First-principles data

According to PBE, Au3Cu (P4/mmm) (under +1.5% of biaxial strain in the (001) plane) (remark: doubtful) has a c-axis length of 4.002 Å.
According to PBE, Mn3CuAu2Sn2 (Amm2) (remark: doubtful) has a c-axis length of 10.37 Å.
According to PBEsol, an As dopant on a C site (As_C) in Ti3C2F (No. 115) (1/8 substitution) has a c-axis length of 7.981 Å, an average distance from the dopant site to its 6 nearest neighbors of 2.450 Å and a relative change in volume per atom of 4.247 %.
At the PBE+D3(BJ) level, a Bi dopant on a Sb site (Bi_Sb) (site 3 of 3) in SbTe (No. 164) (doped with 16.7% bismuth) (remark: doubtful) shows a c-axis length of 23.41 Å.